Computed values

Cd₃Ga₂Se₆ (space group R3); r2SCAN+rVV10; calculated electronic band gap 1.36 eV